Simulation summary

- β-Si3N4(0001) with 6.0 NH2/nm² and 6.0 NH/nm², band of the C-O stretch of CO bonded to Mo (the lower in wavenumber of 2 such; 4 modes per cell) at the reacting site after the step Mo(CO)6 → Mo(CO)5* + CO, supercell cross-section 1.5 nm²: r²SCAN+rVV10 (remark: the product may have lower forms) mean bond distance of the stretching bonds 1.152 Å, Cartesian IFC between the bonded atoms in the bond direction 99.2 eV/Å²
- (101)-oriented alpha-cristobalite SiO2 with 4.9 Q3 Si-OH surface sites per nm², band of the antisymmetric C-H stretch of CH3 bonded to C (6 modes per cell) at the reacting site after the step O-H* + Hf(NEtMe)4 → O-Hf(NEtMe)3* + HNEtMe, supercell cross-section 1.6 nm²: r²SCAN+rVV10 (remark: the product may have lower forms) mean bond distance of the stretching bonds 1.094 Å, Cartesian IFC between the bonded atoms in the bond direction 29.7 eV/Å²
- otherwise H-covered Si(110), band of the Si-H stretch of SiH bonded to three Si (2 modes per cell) at the reacting site after the step Cl* + H* → HCl(g) (at two bonded surface atoms (Si-Cl and Si-H)), 1.3 nm² cell: DFT-PBEsol (remark: the product may have lower forms) mean bond distance of the stretching bonds 1.509 Å
- hydroxyl-covered (0001) face of alpha-Al2O3 with 15.3 bridged OH groups/nm², band of the O-H stretch of weakly hydrogen-bonded OH bonded to two Al (3 modes per cell) at the reacting site after the step O-H* + MoCl5 → O-MoCl4* + HCl, supercell cross-section 1.4 nm²: DFT-PBEsol (remark: the product may have lower forms) mean bond distance of the stretching bonds 0.978 Å